First-principles data

Compound, Symmetry, Functional, Remark, Result
YInTe2, Pmmn, r²SCAN+rVV10, -, distance between the nearest yttrium and tellurium atoms 3.02 Å; distance between the nearest indium and tellurium atoms 3.23 Å
Ag1 Cl12 Cs4 Sb2, R3̄m, r²SCAN+rVV10, -, Drude plasma frequency 1.09 eV; √⟨v_F²⟩ 2.33 ×10⁵ m/s; bulk resistivity × electron mean free path 102 ×10⁻¹⁶ Ω m²; minimum unscreened plasma frequency 0.61 eV; highest plasma frequency ω_p in any direction 1.27 eV; product of resistivity and electron mean free path along the most favourable axis 76.6 ×10⁻¹⁶ Ω m²
intermetallic WCrCoIr, Pmmm, r²SCAN, -, C44 171 GPa; C55 190 GPa; C66 204 GPa
Na3FeO3, Cc, r²SCAN+U shifted to the HSE06 gap, -, refractive index extrapolated to infinite wavelength 1.73; electronic part of the relative permittivity (ε_el) 2.98; refractive index at 589 nm 1.78; long-wavelength refractive-index anisotropy 0.021; double refraction for 589 nm light 0.024; reciprocal dispersive power 20
Ag2 Br5 Se1, Cmcm, HSE, -, theoretical energy band gap 0.0 eV
barium strontium magnesium germanide BaSrMg₂Ge₂, P4mm, r²SCAN, -, wavelength at the reflectance minimum 410 nm; R_min at the reflectivity dip 45 %
lithium protactinium chloride LiPaCl₅, C2/c, r²SCAN+rVV10, -, energy above hull (E_hull) 71 meV/atom; cohesive energy per atom 4.33 eV atom⁻¹; D_calc 3.30 g/cm³; formation energy with SOC -2.174 eV atom⁻¹
bismuth iron oxide BiFeO₃, Pm, r²SCAN+U, elastically unstable, C11 146 GPa; C12 88.1 GPa; C13 56.6 GPa; C22 160 GPa; C23 63.7 GPa; C33 111 GPa
Cl4 O1 Re1, P2₁/c, r²SCAN+rVV10, -, Re spin moment magnitude (with SOC) 0.28 Bohr magnetons
C1 Cr6 N3, R3, r²SCAN, -, formation energy from the elements -0.3 eV atom⁻¹
terbium iridium silicide TbIrSi₃, I4mm, r²SCAN, -, average partial charge on terbium by Bader partitioning 1.67 e; average partial charge on iridium by Bader partitioning -2.67 e; average partial charge on silicon by Bader partitioning 0.33 e
potassium gold selenide KAuSe, Cmcm, r²SCAN+rVV10, -, "band gap pressure coefficient -0.8 meV/GPa; theoretical volumetric deformation potential of the energy gap 0.01 eV; theoretical direct band gap deformation potential ∂E_g,dir/∂ln V -0.94 eV; bulk modulus B 19.1 GPa"